Hydrogen interstitial at the Si-core 30-degree Shockley partial in SiC (silicon carbide) (space group F-43m) (Burgers vector 1/6⟨112⟩, line along ⟨110⟩, glide plane (111), core structure: glide set, with its core atoms paired along the line, one defect per 12.3 Å of line) was studied in dielectric-dependent r2SCAN hybrid on r2SCAN geometries (remark: the same calculation in r2SCAN missed its lab check in Si), where its binding energy to the dislocation in charge state +1 (positive = attractive) equals 1.56 eV.